Calculated properties

| formula | space group | system | method | result |
|---|---|---|---|---|
| SnGeBr8 | F-43m | - | r2SCAN+rVV10 | enthalpy of formation -0.68 eV/atom |
| Ba$_3$LaSi$_4$ | Pmm2 | - | r2SCAN | spectral bandwidth of optical hyperbolicity 0.00 eV; CIELAB chroma 4; L* colour parameter 69; a* 3; colour coordinate b* -2; lowest plasma energy E$_p$ over electric-field directions 1.20 eV |
| Au$_2$Cd$_3$ | P-3m1 | - | r2SCAN+rVV10, from the Fermi surface | mean plasma energy ħω_p 7.42 eV |
| B$_2$Be$_2$F$_4$H$_3$N$_3$ | R3 | - | r2SCAN+rVV10 | volumetric mass density 1.87 g/cm^3; ΔE vs. competing phases 16 meV/atom; atomization energy per atom 5.24 eV/atom |
| BeCP2 | I-42d | - | r2SCAN+rVV10 | compression modulus 141 GPa |
| GaMoO$_3$ | P6$_3$/mmc | - | r2SCAN+U | volumetric mass density 6.33 g/cm^3; ΔE vs. competing phases -7 meV/atom |
| S$_5$Sc$_2$Sn | C2/m | temperature: 300 | Boltzmann equation in the hybrid HSE06 | HSE06-BTE ⟨κ$_l$⟩ at room temperature 4.69 W/m-K; HSE06 Boltzmann-transport lattice thermal conductivity κ$_l$ along the poorest-conducting direction at room temperature 1.91 W/m-K; ratio of κ$_L$ along the most conductive direction to that along the least conductive at room temperature (Boltzmann transport, HSE06) 4.33; mean relative phonon linewidth at room temperature (BTE, HSE06) 2.14 %; wave-like tunneling fraction of κ$_L$ at room temperature from the Boltzmann transport equation with HSE06 4.06 % |
| Fe$_2$Rh | I4/mmm | (103) slab | r2SCAN | E$_{vac}$ − E$_F$ 4.70 eV |